CsIrSe2 (P-3m1) by r²SCAN → mass density 7.760 g/cm3, mean nearest-neighbor separation 2.794 Å, lattice parameter along the a axis 3.900 Å, c-axis lattice parameter 7.848 Å, average distance from the Se site to its 3 nearest neighbors 2.543 Å
HfTiS6 (Pm) by r2SCAN+D3(BJ) → mass density 4.471 g/cm3, mean nearest-neighbor separation 2.287 Å, lattice parameter along the a axis 5.044 Å, b-axis length 3.502 Å, c-axis lattice parameter 8.876 Å, conventional unit-cell parameter β 97.30 deg
orthorhombic Ti<sub>3</sub>Mo (Cmmm) by r²SCAN → mass density 6.048 g/cm3, mean nearest-neighbor separation 2.741 Å, lattice parameter along the a axis 6.582 Å, b-axis length 12.61 Å, c-axis lattice parameter 3.170 Å, mean first-shell distance at the Ti site 2.934 Å
monoclinic TiB<sub>3</sub> (C2/m) by r²SCAN → mass density 3.925 g/cm3, mean nearest-neighbor separation 1.887 Å, lattice parameter along the a axis 7.926 Å, b-axis length 3.039 Å, c-axis lattice parameter 5.990 Å, conventional unit-cell parameter β 109.6 deg
tetragonal Nb<sub>4</sub>Si<sub>3</sub>GeS<sub>4</sub> (I-42m) by r2SCAN+D3(BJ) → mass density 5.862 g/cm3, mean nearest-neighbor separation 2.550 Å, lattice parameter along the a axis 4.895 Å, c-axis lattice parameter 15.53 Å, average distance from the S site to its 4 nearest neighbors 2.619 Å
InGa5Sb4As2 (P1) by r²SCAN → mass density 5.503 g/cm3, mean nearest-neighbor separation 2.545 Å, lattice parameter along the a axis 7.402 Å, b-axis length 7.404 Å, c-axis lattice parameter 7.408 Å, average distance from the Sb site to its 4 nearest neighbors 2.676 Å
CsRbInGaO4 (I-4) by r²SCAN → mass density 5.186 g/cm3, mean nearest-neighbor separation 2.156 Å, lattice parameter along the a axis 6.054 Å, c-axis lattice parameter 8.157 Å, mean interatomic distance between gallium and its 4 nearest neighbouring atoms 1.854 Å, mean interatomic distance between indium and its 4 nearest neighbouring atoms 2.052 Å
tetragonal HfInSe (P4/nmm) by r²SCAN → mass density 9.646 g/cm3, mean nearest-neighbor separation 2.794 Å, lattice parameter along the a axis 3.860 Å, c-axis lattice parameter 8.601 Å, average distance from the In site to its 4 nearest neighbors 2.730 Å
monoclinic LuHOSe (P2<sub>1</sub>/m) by r²SCAN → mass density 7.097 g/cm3, mean nearest-neighbor separation 1.745 Å, lattice parameter along the a axis 5.596 Å, b-axis length 3.925 Å, c-axis lattice parameter 6.328 Å, conventional unit-cell parameter β 114.2 deg
cubic NaCaSb (F-43m) by r²SCAN → mass density 3.071 g/cm3, mean nearest-neighbor separation 3.190 Å, lattice parameter along the a axis 7.366 Å, average distance from the Sb site to its 8 nearest neighbors 3.190 Å
La3Y3Zn3AlSn2 (Imm2) by r²SCAN → mass density 6.029 g/cm3, mean nearest-neighbor separation 3.193 Å, lattice parameter along the a axis 5.295 Å, b-axis length 15.87 Å, c-axis lattice parameter 7.497 Å, average distance from the Sn site to its 8 nearest neighbors 3.258 Å
tetragonal Fe<sub>8</sub>Al (I4/mmm) by r²SCAN → mass density 7.318 g/cm3, mean nearest-neighbor separation 2.468 Å, lattice parameter along the a axis 8.527 Å, c-axis lattice parameter 2.957 Å, average distance from the Al site to its 8 nearest neighbors 2.530 Å